| Compound | Space group | Case | Theory | Result |
|---|---|---|---|---|
| monoclinic AlGa3N3As | Pm | In on the Ga site (In(Ga)) (site 4 of 6), 1/12 substitution | MACE-MPA-0 (machine-learned potential) | substitution energy E_sub 0.3 eV |
| tetragonal Cd5MgTe6 | P-4m2 | As on the Te site (As(Te)) (site 1 of 3), 1/12 substitution | r²SCAN | substitution energy E_sub 1.7 eV |
| tetragonal YCaCu2NaS4 | P-42m | - | GGA-PBEsol | reciprocal of the direction-averaged inverse hole effective mass 1.427 m0 |
| trigonal MnS2O6F2 | P-3 | neutral Cu interstitial (Cu(i)), supercell size: 33 atoms | r²SCAN | theoretical maximum gap around the Fermi energy 3.069 eV; theoretical energy separation between the highest filled and lowest empty states 0.615 eV |